First-principles data

formula, symmetry, case, experiment, functional, result
Al3IrTe6, P-31c, (30-31) surface, -, r²SCAN+rVV10, surface formation energy 0.39 J m⁻²
WMnFeAl, "F-43m, no. 216", "neutral Fe vacancy (V_{Fe}), Fe-rich", -, r2SCAN, E_f 2.21 eV
niobium indium carbide, "R-3m, no. 166", -, -, r2SCAN, net magnetization 0.00 μB per atom
Ca5Mg4N6, "C2/m, no. 12", -, -, r2SCAN, net magnetization 0.00 μB per atom
Ba6Mg2Sb2Te5, R-3m, "neutral Te vacancy, Te-rich", -, r²SCAN+rVV10, E_f 4.47 eV
PdHf8Ge3AsTe8, R-3m, -, -, r2SCAN, ΔE_f -0.87 eV atom⁻¹
Ca2Bi12Se7S14, R-3, -, -, r²SCAN+rVV10, calculated band gap E_g 0.00 eV
Ge3Ir2Te3, R-3, interstitial H, -, "r²SCAN+rVV10, against HSE06's band edges", "defect donor level below the conduction band edge 0.95 eV; acceptor energy level E_A measured from the top of the valence band 0.34 eV; trap depth of the deepest defect level, relative to the nearest band edge 0.34 eV; H⁺ interstitial formation energy at the valence band edge 1.03 eV"
Mo4Si7, "P-4c2, no. 116", (102) facet, -, r2SCAN, surface formation energy 1.92 J m⁻²
hafnium titanate, "P2/c, no. 13", (11-1) facet, -, r²SCAN+U, surface formation energy 1.28 J m⁻²
Cd3In3As2PSe3, "P3m1, no. 156", -, -, r2SCAN, net magnetization 0.00 μB per atom
Pd6Ge2S, P-62m, -, -, HSE06, calculated band gap E_g 0.00 eV
NiTa2O6, P42/mnm, -, -, "HSE06, on the structure from r²SCAN+U", electronic part of the relative permittivity (ε_el) 4.81
CaPb2MgTe2O12, "P-3, no. 147", "(0001) facet, against: water", -, "band alignment (HSE06, as a correction to r²SCAN+rVV10)", "HSE06 driving force for photocatalytic H₂ evolution at pH 7 -3.00 eV; E(O₂/H₂O) − E_V (HSE06, pH 7) 4.90 eV; limiting driving force for water splitting at pH 7 (HSE06) -3.00 eV"
CaCoAlO4, "Pnma, no. 62", -, -, r2SCAN, ρ 4.80 g/cc; E_compound − E_competing phases 43 meV/atom; atomisation energy per atom 5.70 eV atom⁻¹
CsCuHfSe2S, Cmcm, -, -, HSE06, average volume per atom 25.7 Å^3/atom
Cd6GeTe8, "Imm2, no. 44", -, -, r²SCAN+rVV10, average volume per atom 34.1 Å^3/atom
Dy6Ni17Si6, "Fm-3m, no. 225", -, -, r2SCAN, ρ 8.93 g/cc; E_compound − E_competing phases 69 meV/atom; D(E_F) 0.76 per eV per atom
ScZr23N32, Pm, -, -, r2SCAN, modulus of rigidity 93 GPa; Young's modulus 241 GPa
K12Hg2BiTe5, "R-3m, no. 166", -, -, r²SCAN+rVV10, ρ 3.42 g/cc; E_compound − E_competing phases 18 meV/atom; atomisation energy per atom 2.36 eV atom⁻¹
CdIn3GeN5, P21, -, -, HSE06, calculated minimum direct band gap 1.19 eV; calculated band gap including spin-orbit coupling 1.19 eV
gallium arsenate, "P2_1/c, no. 14", -, "GaAsO4 (hexagonal, P3121): density 4.2 g/cm³ (calculated from X-ray cell)", r²SCAN+rVV10, ρ 6.13 g/cc; atomisation energy per atom 4.62 eV atom⁻¹
Ru15IrSi16, Fm-3m, -, -, r2SCAN, bulk modulus B_0 281 GPa
Sr2LaIn4B4N4, P-6m2, -, -, r2SCAN, ΔE_f -0.93 eV atom⁻¹